{"compound": "SrLaGe4", "space_group": "I-4m2", "system": "(100) slab, film 6.7 angstroms in thickness", "method": "DFT (r2SCAN)", "average DOS within approximately ±0.2 eV of the Fermi level [states/eV per atom]": 0.463}
{"compound": "TaNbWRu", "space_group": "F-43m", "system": "(110) slab, film 9.0 angstroms in thickness", "method": "DFT-PBEsol", "average DOS within approximately ±0.2 eV of the Fermi level [states/eV per atom]": 0.744}
{"compound": "Ti6Sn2O", "space_group": "Fm-3m", "system": "(111) slab, film 14.3 angstroms in thickness", "method": "r2SCAN+D3(BJ)", "average DOS within approximately ±0.2 eV of the Fermi level [states/eV per atom]": 1.163}
{"compound": "NbPd", "system": "(101)-oriented slab, thickness ≈ 9 Å, indexed as {111} in the underlying cubic cell", "method": "HSEsol", "average DOS within approximately ±0.2 eV of the Fermi level [states/eV per atom]": 0.644}
{"compound": "Sc2SbSe", "space_group": "Pnma", "system": "(100) slab, film 16.9 angstroms in thickness", "method": "HISS", "average DOS within approximately ±0.2 eV of the Fermi level [states/eV per atom]": 0.321}
{"compound": "LaIr2Ge2", "space_group": "P4/nmm", "system": "(100) slab, film 8.5 angstroms in thickness", "method": "hybrid DFT (HSE06)", "average DOS within approximately ±0.2 eV of the Fermi level [states/eV per atom]": 0.308}
{"compound": "ScAuIn", "space_group": "P-6m2", "system": "(11-20) slab, film 7.0 angstroms in thickness", "method": "HISS", "average DOS within approximately ±0.2 eV of the Fermi level [states/eV per atom]": 0.396}
{"compound": "ordered Cd0.8Hg0.2O", "space_group": "C2/m", "system": "(100) slab, film 14.4 angstroms in thickness", "method": "optPBE-vdW", "average DOS within approximately ±0.2 eV of the Fermi level [states/eV per atom]": 0.114}
{"compound": "MgLaCuGa2", "space_group": "I-4m2", "system": "(100) slab, film 8.5 angstroms in thickness", "method": "DFT-PBEsol", "average DOS within approximately ±0.2 eV of the Fermi level [states/eV per atom]": 0.502}
{"compound": "PdAu2Sn2", "space_group": "C2/c", "system": "(001) surface, 9.8 Å film", "method": "rev-vdW-DF2", "remark": "doubtful", "average DOS within approximately ±0.2 eV of the Fermi level [states/eV per atom]": 0.500}
{"compound": "LaY2Sc2", "space_group": "P4/mbm", "system": "(101) surface, 11.5 Å film", "method": "DFT (r2SCAN)", "average DOS within approximately ±0.2 eV of the Fermi level [states/eV per atom]": 1.470}
{"compound": "Sc2NiAg", "space_group": "P4/mmm", "system": "(110) slab, film 4.5 angstroms in thickness", "method": "r2SCAN+rVV10", "average DOS within approximately ±0.2 eV of the Fermi level [states/eV per atom]": 0.942}
{"compound": "Ba2LaAg6", "system": "(10-10) film, about 7 Å thick ({11-20} on the underlying hexagonal axes), with Au for the outermost Ag", "method": "WC", "remark": "doubtful", "average DOS within approximately ±0.2 eV of the Fermi level [states/eV per atom]": 0.679}
{"compound": "Au3In3Sn2", "system": "(110) film, about 10 Å thick ({110} on the underlying tetragonal axes), with Sb for the outermost In", "method": "DFT-PBEsol", "average DOS within approximately ±0.2 eV of the Fermi level [states/eV per atom]": 0.394}
{"compound": "Sc2ZrO", "space_group": "Cmmm", "method": "DFT (LDA)", "average DOS within approximately ±0.2 eV of the Fermi level [states/eV per atom]": 0.989, "mean Fermi speed [10⁵ m/s]": 2.795}
{"compound": "NiCu2Zn3", "space_group": "P4/mmm", "system": "(110) slab, film 7.6 angstroms in thickness", "method": "vdW-DF3-opt1", "average DOS within approximately ±0.2 eV of the Fermi level [states/eV per atom]": 0.432}
{"compound": "LaCuAlSi2", "space_group": "I-4m2", "method": "HSEsol", "average DOS within approximately ±0.2 eV of the Fermi level [states/eV per atom]": 0.338}
{"compound": "Ag3Cu2", "space_group": "P4/mmm", "system": "(110) surface, 8.0 Å film", "method": "DFT (r2SCAN)", "average DOS within approximately ±0.2 eV of the Fermi level [states/eV per atom]": 0.305}
{"compound": "BaRh2GeP", "space_group": "I4mm", "method": "DFT-PBEsol", "average DOS within approximately ±0.2 eV of the Fermi level [states/eV per atom]": 0.415, "Hill shear modulus [GPa]": 48.91, "polycrystalline Young's modulus (Hill) [GPa]": 123.2, "second-order elastic constant C11 [GPa]": 178.9, "second-order elastic constant C12 [GPa]": 76.34, "second-order elastic constant C13 [GPa]": 52.86}
{"compound": "Y5Bi4S", "space_group": "I4/m", "method": "r2SCAN+SOC", "average DOS within approximately ±0.2 eV of the Fermi level [states/eV per atom]": 0.255}
{"compound": "CsRh2As2", "space_group": "I4/mmm", "system": "(101) slab, film 7.7 angstroms in thickness", "method": "TM", "average DOS within approximately ±0.2 eV of the Fermi level [states/eV per atom]": 0.726}
{"compound": "TiNbV", "space_group": "P4/nmm", "system": "(110) slab, film 4.5 angstroms in thickness", "method": "r2SCAN+rVV10", "average DOS within approximately ±0.2 eV of the Fermi level [states/eV per atom]": 1.529}
{"compound": "Ba2SnBi2", "space_group": "Immm", "system": "(001) surface, 10.2 Å film", "method": "r2SCAN+SOC", "average DOS within approximately ±0.2 eV of the Fermi level [states/eV per atom]": 0.632}
{"compound": "SrCa2Pd2", "space_group": "P4/mbm", "method": "hybrid DFT (HSE06)", "remark": "doubtful", "average DOS within approximately ±0.2 eV of the Fermi level [states/eV per atom]": 0.245}
{"compound": "Hf2As", "space_group": "P-62m", "system": "(10-10) slab, film 18.7 angstroms in thickness", "method": "hybrid DFT (HSE06)", "average DOS within approximately ±0.2 eV of the Fermi level [states/eV per atom]": 0.419}
{"compound": "ScPdP", "space_group": "P-62m", "system": "(10-10) slab, film 5.7 angstroms in thickness", "method": "DFT (r2SCAN)", "average DOS within approximately ±0.2 eV of the Fermi level [states/eV per atom]": 0.466}
{"compound": "MgMo4Ir5", "space_group": "P4/mmm", "system": "(110) slab, film 7.8 angstroms in thickness", "method": "r2SCAN+SOC", "remark": "doubtful", "average DOS within approximately ±0.2 eV of the Fermi level [states/eV per atom]": 0.832}
{"compound": "TiW2", "space_group": "I4/mmm", "system": "(001) slab, film 19.0 angstroms in thickness", "method": "DFT (r2SCAN)", "average DOS within approximately ±0.2 eV of the Fermi level [states/eV per atom]": 1.057}
{"compound": "NiCu3", "system": "(001) film, about 13 Å thick ({10-10} on the underlying hexagonal axes), with Fe for the outermost Cu", "method": "DFT-PBEsol", "average DOS within approximately ±0.2 eV of the Fermi level [states/eV per atom]": 0.620, "spin polarization near E_F [%]": -39.89, "max. atomic spin moment m_s [μ_B]": 2.868}
{"compound": "ordered Hf0.5Ti0.5NbO4", "space_group": "Imm2", "system": "(010) slab, film 10.1 angstroms in thickness", "method": "hybrid DFT (HSE06)", "average DOS within approximately ±0.2 eV of the Fermi level [states/eV per atom]": 0.278}
{"compound": "Hf2IrPd", "space_group": "C2/m", "system": "(001) slab, film 13.3 angstroms in thickness", "method": "DFT-PBEsol", "average DOS within approximately ±0.2 eV of the Fermi level [states/eV per atom]": 0.760}
{"compound": "LaFeSi2", "space_group": "R-3m", "system": "(11-20) slab, film 3.9 angstroms in thickness", "method": "DFT-PBEsol", "average DOS within approximately ±0.2 eV of the Fermi level [states/eV per atom]": 0.884, "spin polarization near E_F [%]": -39.67, "max. atomic spin moment m_s [μ_B]": 2.094}